Calculated properties

BiTiTaO6 in P-31c, #163; r2SCAN; in-plane (ab) electron effective mass: 1.4 m₀; electron effective mass along [001]: 0.87 m₀
NiMn3Cr2(PO4)6 in P1; r²SCAN+U; electron mass 13° off the [01−1] direction: 7.5 m₀; electron mass 26° off the [1−1−1] direction: 15 m₀; electron mass 4° off the [110] direction: 22 m₀
C19H17BrO2 in P2_1, #4; r²SCAN+rVV10; me*[010]: 2.0 m₀; electron effective mass in a direction tilted 3 degrees from the c axis: 14 m₀; conduction-band effective mass 3° off the bc-plane normal: 22 m₀
FeC6O2N6H8 in C2/m, #12; r²SCAN+rVV10; me*[010]: 18 m₀; conduction-band effective mass normal to the (001) plane: 20 m₀
Ca2PCl in C2/c, #15; r²SCAN+rVV10; effective mass of electrons at an angle of 11° to the normal of the ab plane: 0.44 m₀; me*[010]: 0.48 m₀; electron m* at 11° relative to the a axis: 0.51 m₀
SrGa2Te4 in I4/m; r²SCAN+rVV10; in-plane (ab) electron effective mass: 0.32 m₀; electron effective mass along [001]: 0.24 m₀
Li2Pb3HfS6 in C2/m; r2SCAN; electron mass 14° off the [101] direction: 0.59 m₀; electron mass 14° off the [10−1] direction: 0.85 m₀; me*[010]: 1.4 m₀
magnesium tungstate (MgWO4) in C2/c, #15; r2SCAN; me*[010]: 2.2 m₀; electron effective mass along [001]: 5.7 m₀; me* (⊥ bc): 46 m₀
triclinic Na4P4O12·4H2O; r2SCAN; electron mass 18° off the [1−10] direction: 0.58 m₀; effective electron mass m*e (⊥ to that direction): 0.54 m₀
K2C2O4·H2O in C2/c, #15; r2SCAN; me*[010]: 4.8 m₀; electron mass 6° off the [101] direction: 4.9 m₀; electron mass 4° off the [10−1] direction: 11 m₀
KAg2GaF6 in P2_1/c, #14; r2SCAN; me*[010]: 0.50 m₀; conduction-band effective mass 16° off the bc-plane normal: 0.52 m₀; electron effective mass in a direction tilted 16 degrees from the c axis: 0.54 m₀
RbAgAuBr6 in P1, #1; r²SCAN+rVV10; electron mass 13° off the [011] direction: 3.7 m₀; electron mass 16° off the [01−1] direction: 5.8 m₀; electron m* at 15° relative to the a axis: 10 m₀